{"formula": "SiH3SiHSiH3 adsorbed on the Si-terminated (10-12) face of NbSi2 after preadsorption of 3.9 N(CH3)2 species per nm²", "case": "A = 1.53 nm²", "xc": "rev-vdW-DF2", "remark": "the surface itself rearranges; the layer rearranges into a higher form than its reference, and a lower one may exist; an adsorbed state may be short-lived", "adsorbate net charge from Bader charge analysis [e]": -0.65, "adsorbate-induced work function change [eV]": 0.16, "ω_max of the adsorbate (harmonic) [1/cm]": 2151}
{"formula": "SiF4 on the clean bixbyite Y2O3(111) surface", "case": "non-dissociative adsorption, θ = 0.52 nm⁻²", "xc": "r2SCAN+rVV10", "remark": "at best metastable, as a reacted form is lower in r2SCAN+rVV10", "Q_Bader(adsorbate), net [e]": -0.10, "vacuum level shift ΔE_vac due to adsorption [eV]": 0.51}
{"formula": "PF3-precovered Rh(111) (3.0 PF3 per nm²) with adsorbed CH3CH2O", "case": "A = 1.01 nm²", "xc": "rev-vdW-DF2", "adsorbate net charge from Bader charge analysis [e]": -0.36, "adsorbate-induced work function change [eV]": -0.48, "ω_max of the adsorbate (harmonic) [1/cm]": 3020}
{"formula": "H2 adsorbed on the (211) face of iridium with an existing adlayer of 2.2 EtCp/nm²", "case": "A = 1.82 nm²", "xc": "rev-vdW-DF2", "adsorbate net charge from Bader charge analysis [e]": 0.00, "adsorbate-induced work function change [eV]": -0.01, "ω_max of the adsorbate (harmonic) [1/cm]": 4272}
{"formula": "CH3 adsorbed on Ru(0001) precovered with 5.9 Cl per nm²", "case": "1.02 nm² cell", "xc": "rev-vdW-DF2", "adsorbate net charge from Bader charge analysis [e]": -0.20, "adsorbate-induced work function change [eV]": 0.06, "ω_max of the adsorbate (harmonic) [1/cm]": 3020}
{"formula": "Mo/N-terminated β-Mo2N(001) with adsorbed Mo(NH3)P(PF3)4", "xc": "rev-vdW-DF2", "adsorbate net charge from Bader charge analysis [e]": -1.22, "ΔWF on adsorption, 1.62 nm² per adsorbate [eV]": 0.25, "ω_max of the adsorbate (harmonic) [1/cm]": 3435}
{"formula": "Ni(CH2CHCH2) adsorbed on Si-terminated NiSi2(111) with 7.8 × 10¹⁴ atoms/cm² of predeposited Si", "case": "A = 1.15 nm²", "xc": "rev-vdW-DF2", "remark": "the surface itself rearranges", "adsorbate net charge from Bader charge analysis [e]": -0.72, "adsorbate-induced work function change [eV]": -0.26, "ω_max of the adsorbate (harmonic) [1/cm]": 3109}
{"formula": "SiBrN(CH3)2 adsorbate on the Si termination of HfSi(210) (axis convention b < c < a)", "xc": "rev-vdW-DF2", "adsorbate net charge from Bader charge analysis [e]": -0.64, "ΔWF on adsorption, 1.07 nm² per adsorbate [eV]": -0.45, "ω_max of the adsorbate (harmonic) [1/cm]": 3013}